Formula, Symmetry, System, Functional, Remark, Result
zinc-blende GaAs, F-43m, "Fe on Ga's site next to a vacancy of Ga, in the lowest form on its migration path", DD-r2SCAN, the same calculation in r2SCAN missed its lab check, "relaxation volume (charge -3, Fermi level at the valence band top) -12.3 Å³; relaxation volume (charge -3, Fermi level at the conduction band bottom) -66.7 Å³"
Si, -, "S_Si–S_Si pair, most stable configuration of each charge state", r2SCAN, -, "relaxation volume (charge 0) -1.8 Å³; slope of the formation energy with tensile biaxial strain in the (001) plane (charge 0) 14 meV/%; slope of the formation energy with tensile strain under uniaxial stress along [110] (charge 0, minimum over orientations) -19 meV/%; slope of the formation energy with tensile strain under uniaxial stress along [110] (charge 0, maximum over orientations) 32 meV/%"
AlAs, -, "point defect Cr_Al, most stable configuration of each charge state", DD-r2SCAN, not checked against measurements, "relaxation volume (charge +1, Fermi level at the valence band top) 0.2 Å³; relaxation volume (charge +1, Fermi level at the conduction band bottom) -2.8 Å³; slope of the formation energy with tensile biaxial strain in the (001) plane (charge +1, Fermi level at the valence band top) -1 meV/%; slope of the formation energy with tensile strain under uniaxial stress along [110] (charge +1, Fermi level at the valence band top) 0 meV/%"
MgO, -, "Ti_Mg–Ga_Mg pair, most stable configuration of each charge state", DD-r2SCAN, not checked against measurements, "relaxation volume (charge -1, Fermi level at the valence band top) 16.2 Å³; relaxation volume (charge -1, Fermi level at the conduction band bottom) 5.8 Å³"
AlN, -, "H_i–Hf_Al pair, most stable configuration of each charge state", HSE06, the pair may not be bound; not checked against measurements, "relaxation volume (charge +2, Fermi level at the valence band top) 10.1 Å³; relaxation volume (charge +2, Fermi level at the conduction band bottom) 24.1 Å³; slope of the formation energy with tensile biaxial strain in the (001) plane (charge +2, Fermi level at the valence band top) -53 meV/%; slope of the formation energy with tensile strain under uniaxial stress along [100] (charge +2, Fermi level at the valence band top, minimum over orientations) -24 meV/%; slope of the formation energy with tensile strain under uniaxial stress along [100] (charge +2, Fermi level at the valence band top, maximum over orientations) -16 meV/%"
bixbyite In2O3, Ia-3, "H_i–Zn_In pair, most stable configuration of each charge state", HSE06, not checked against measurements, "relaxation volume (charge +1, Fermi level at the valence band top) 0.7 Å³; relaxation volume (charge +1, Fermi level at the conduction band bottom) 6.6 Å³"
low quartz (O2Si), -, "Ga_Si–As_Si pair, most stable configuration of each charge state", HSEsol, the pair may not be bound; not checked against measurements, "relaxation volume (charge -2, Fermi level at the valence band top) 24.7 Å³; relaxation volume (charge -2, Fermi level at the conduction band bottom) -8.6 Å³; slope of the formation energy with tensile biaxial strain in the (001) plane (charge -2, Fermi level at the valence band top) -58 meV/%; slope of the formation energy with tensile strain under uniaxial stress along [100] (charge -2, Fermi level at the valence band top, minimum over orientations) -42 meV/%; slope of the formation energy with tensile strain under uniaxial stress along [100] (charge -2, Fermi level at the valence band top, maximum over orientations) -5 meV/%"
β-Ga2O3, C2/m, "Ca on Ga's site next to interstitial Ga, in its lowest form at each charge", DD-r2SCAN, not checked against measurements, "relaxation volume (charge +2, Fermi level at the valence band top) 18.1 Å³; relaxation volume (charge +2, Fermi level at the conduction band bottom) 32.5 Å³; slope of the formation energy with tensile biaxial strain in the (001) plane (charge +2, Fermi level at the valence band top) -139 meV/%; slope of the formation energy with tensile strain under uniaxial stress along [100] (charge +2, Fermi level at the valence band top) -60 meV/%"
GaN, -, "V_N–Sc_Ga pair, most stable configuration of each charge state", HSE06, the spin is unsure; not checked against measurements, "relaxation volume (charge -1, Fermi level at the valence band top) 3.5 Å³; relaxation volume (charge -1, Fermi level at the conduction band bottom) -2.6 Å³; slope of the formation energy with tensile biaxial strain in the (001) plane (charge -1, Fermi level at the valence band top) -24 meV/%; slope of the formation energy with tensile strain under uniaxial stress along [100] (charge -1, Fermi level at the valence band top, minimum over orientations) -39 meV/%; slope of the formation energy with tensile strain under uniaxial stress along [100] (charge -1, Fermi level at the valence band top, maximum over orientations) 7 meV/%"
Ge, -, "vanadium in an interstitial position, most stable configuration of each charge state", r2SCAN, -, "relaxation volume (charge +1, Fermi level at the valence band top) 12.4 Å³; relaxation volume (charge +1, Fermi level at the conduction band bottom) 19.9 Å³; slope of the formation energy with tensile biaxial strain in the (001) plane (charge +1, Fermi level at the valence band top, minimum over orientations) -87 meV/%; slope of the formation energy with tensile biaxial strain in the (001) plane (charge +1, Fermi level at the valence band top, maximum over orientations) -66 meV/%; slope of the formation energy with tensile strain under uniaxial stress along [110] (charge +1, Fermi level at the valence band top, minimum over orientations) -42 meV/%; slope of the formation energy with tensile strain under uniaxial stress along [110] (charge +1, Fermi level at the valence band top, maximum over orientations) -32 meV/%"
monoclinic ZrO2, P21/c, "Ta on Zr's site next to a vacancy of O, in its lowest form at each charge", r2SCAN, not checked against measurements, "relaxation volume (charge -1, Fermi level at the valence band top) -4.0 Å³; relaxation volume (charge -1, Fermi level at the conduction band bottom) -4.1 Å³; slope of the formation energy with tensile biaxial strain in the (001) plane (charge -1, Fermi level at the valence band top) -18 meV/%; slope of the formation energy with tensile strain under uniaxial stress along [100] (charge -1, Fermi level at the valence band top) -17 meV/%"
cubic NTi, Fm-3m, "bound P–vacancy pair, with the vacancy on the N site,, P coordinated by 6 Ti", r2SCAN, "rough, from a coarse k-mesh", relaxation volume 12.3 Å³
GaP, -, "point defect Sb_Ga, most stable configuration of each charge state", r2SCAN, not checked against measurements, "relaxation volume (charge +2, Fermi level at the valence band top) 14.3 Å³; relaxation volume (charge +2, Fermi level at the conduction band bottom) 8.2 Å³; slope of the formation energy with tensile biaxial strain in the (001) plane (charge +2, Fermi level at the valence band top) -90 meV/%; slope of the formation energy with tensile strain under uniaxial stress along [110] (charge +2, Fermi level at the valence band top) -44 meV/%"
cubic O3Sc2, -, "V_Sc–N_O pair, most stable configuration of each charge state", r2SCAN, not checked against measurements, "relaxation volume (charge +2, Fermi level at the valence band top) 4.0 Å³; relaxation volume (charge +2, Fermi level at the conduction band bottom) 6.7 Å³; slope of the formation energy with tensile biaxial strain in the (001) plane (charge +2, Fermi level at the valence band top, minimum over orientations) -62 meV/%; slope of the formation energy with tensile biaxial strain in the (001) plane (charge +2, Fermi level at the valence band top, maximum over orientations) -38 meV/%; slope of the formation energy with tensile strain under uniaxial stress along [110] (charge +2, Fermi level at the valence band top, minimum over orientations) -48 meV/%; slope of the formation energy with tensile strain under uniaxial stress along [110] (charge +2, Fermi level at the valence band top, maximum over orientations) 19 meV/%"
baddeleyite-type HfO2, -, "S_O–C_O pair, most stable configuration of each charge state", DD-r2SCAN, not checked against measurements, "relaxation volume (charge -2, Fermi level at the valence band top) 13.4 Å³; relaxation volume (charge -2, Fermi level at the conduction band bottom) 10.9 Å³; slope of the formation energy with tensile biaxial strain in the (001) plane (charge -2, Fermi level at the valence band top) -425 meV/%; slope of the formation energy with tensile strain under uniaxial stress along [100] (charge -2, Fermi level at the valence band top) -154 meV/%"
TeZn, -, "point defect Ge_Zn, most stable configuration of each charge state", r2SCAN, not checked against measurements, "relaxation volume (charge +2, Fermi level at the valence band top) 15.5 Å³; relaxation volume (charge +2, Fermi level at the conduction band bottom) 47.9 Å³; slope of the formation energy with tensile biaxial strain in the (001) plane (charge +2, Fermi level at the valence band top) -44 meV/%; slope of the formation energy with tensile strain under uniaxial stress along [110] (charge +2, Fermi level at the valence band top) -22 meV/%"
trigonal Al3Ni2, P-3m1, "interstitial He diffusion, at the top of the highest barrier on the 3D diffusion pathway, 2 Ni and 1 Al neighboring He", r2SCAN, "rough, from a coarse k-mesh", relaxation volume 11.6 Å³
B1 NZr, -, "V_Zr–Ni_Zr pair, most stable configuration on the diffusion path", RPBE, a rival form or path lies close; not checked against measurements, relaxation volume -3.6 Å³
ordered Hf0.5Zr0.5O2, Pc, "N_O–La_Hf pair, atomically ordered alloy, global-minimum geometry for each charge state q", r2SCAN, not checked against measurements, relaxation volume (charge 0) 14.7 Å³; slope of the formation energy with tensile biaxial strain in the (001) plane (charge 0) -187 meV/%; slope of the formation energy with tensile strain under uniaxial stress along [100] (charge 0) -92 meV/%
α-Al2O3, R-3c, "O_i–Y_Al pair, most stable configuration of each charge state", DD-r2SCAN, not checked against measurements, "relaxation volume (charge +1, Fermi level at the valence band top) 21.6 Å³; relaxation volume (charge +1, Fermi level at the conduction band bottom) 29.6 Å³"
cubic Al3Sc, Pm-3m, "V_Al–O_i pair, in a hole beside the vacant site", r2SCAN, -, relaxation volume (216-site supercell) 3.2 Å³; distance from the defect atom to the nearest Al atom 1.92 Å; distance from the O defect atom to the center of the vacant site 2.22 Å; Bader charge of the O defect atom -1.85 e
4H-CSi, P63mc, "O_i–Be_Si pair, most stable configuration of each charge state", HSEsol, not checked against measurements, "relaxation volume (charge -2, Fermi level at the valence band top) 7.5 Å³; relaxation volume (charge -2, Fermi level at the conduction band bottom) 6.7 Å³; slope of the formation energy with tensile biaxial strain in the (001) plane (charge -2, Fermi level at the valence band top) -9 meV/%; slope of the formation energy with tensile strain under uniaxial stress along [100] (charge -2, Fermi level at the valence band top, minimum over orientations) -20 meV/%; slope of the formation energy with tensile strain under uniaxial stress along [100] (charge -2, Fermi level at the valence band top, maximum over orientations) 30 meV/%"
anatase O2Ti, -, "point defect N_i, most stable configuration on the diffusion path", HSE06, not checked against measurements, "relaxation volume (charge -1, Fermi level at the valence band top) 3.7 Å³; relaxation volume (charge -1, Fermi level at the conduction band bottom) 3.9 Å³"
c-BN, -, "C_N–C_N pair, most stable configuration of each charge state", HSE06, not checked against measurements, "relaxation volume (charge -1, Fermi level at the valence band top) 3.9 Å³; relaxation volume (charge -1, Fermi level at the conduction band bottom) 3.4 Å³; slope of the formation energy with tensile biaxial strain in the (001) plane (charge -1, Fermi level at the valence band top, minimum over orientations) -191 meV/%; slope of the formation energy with tensile biaxial strain in the (001) plane (charge -1, Fermi level at the valence band top, maximum over orientations) -76 meV/%; slope of the formation energy with tensile strain under uniaxial stress along [110] (charge -1, Fermi level at the valence band top, minimum over orientations) -97 meV/%; slope of the formation energy with tensile strain under uniaxial stress along [110] (charge -1, Fermi level at the valence band top, maximum over orientations) 12 meV/%"
cubic Ta, Im-3m, "point defect N_i, energetically preferred site, N with 6 neighboring Ta", r2SCAN, "rough, from a coarse k-mesh", relaxation volume 6.9 Å³
rhombohedral LaAlO3, R-3c, "interstitial Ga, in the lowest form on its migration path", HSE06, "rough, as the host's stress is far from linear; a rival form or path lies close; not checked against measurements", "relaxation volume (charge +1, Fermi level at the valence band top) 23.0 Å³; relaxation volume (charge +1, Fermi level at the conduction band bottom) 21.5 Å³"
orthorhombic PdSi, Pnma, "additional atom of silicon, in a Pd site, the original Pd pushed off it", r2SCAN, -, relaxation volume (192-site supercell) 21.2 Å³; distance from the defect atom to the nearest Si atom 2.32 Å; Bader charge of the Si defect atom 0.27 e
tetragonal MoSi2, I4/mmm, "bound H–vacancy pair, with the vacancy on the Mo site,, H coordinated by 1 Si", r2SCAN, "rough, from a coarse k-mesh", relaxation volume 0.0 Å³
β-N4Si3, -, "O_N–Ge_Si pair, most stable configuration of each charge state", HSE06, not checked against measurements, "relaxation volume (charge +1, Fermi level at the valence band top) 2.9 Å³; relaxation volume (charge +1, Fermi level at the conduction band bottom) 5.1 Å³; slope of the formation energy with tensile biaxial strain in the (001) plane (charge +1, Fermi level at the valence band top) -68 meV/%; slope of the formation energy with tensile strain under uniaxial stress along [100] (charge +1, Fermi level at the valence band top, minimum over orientations) -27 meV/%; slope of the formation energy with tensile strain under uniaxial stress along [100] (charge +1, Fermi level at the valence band top, maximum over orientations) -10 meV/%"
CoSi2, Fm-3m, Hf on Si's site near Si on Co's site, r2SCAN, -, relaxation volume (192-site supercell) 19.6 Å³; distance from the defect atom to the nearest Co atom 2.38 Å; Bader charge of the Hf defect atom 1.54 e
diamond (C), -, "S_C–S_C pair, most stable configuration of each charge state", HSE06, -, "relaxation volume (charge +2, Fermi level at the valence band top) 17.3 Å³; relaxation volume (charge +2, Fermi level at the conduction band bottom) 19.0 Å³; slope of the formation energy with tensile biaxial strain in the (001) plane (charge +2, Fermi level at the valence band top) -894 meV/%; slope of the formation energy with tensile strain under uniaxial stress along [110] (charge +2, Fermi level at the valence band top, minimum over orientations) -475 meV/%; slope of the formation energy with tensile strain under uniaxial stress along [110] (charge +2, Fermi level at the valence band top, maximum over orientations) -410 meV/%"
InP, -, "Si_In–Cd_In pair, most stable configuration of each charge state", r2SCAN, -, "relaxation volume (charge 0) -17.7 Å³; slope of the formation energy with tensile biaxial strain in the (001) plane (charge 0, minimum over orientations) 61 meV/%; slope of the formation energy with tensile biaxial strain in the (001) plane (charge 0, maximum over orientations) 72 meV/%; slope of the formation energy with tensile strain under uniaxial stress along [110] (charge 0, minimum over orientations) 29 meV/%; slope of the formation energy with tensile strain under uniaxial stress along [110] (charge 0, maximum over orientations) 36 meV/%"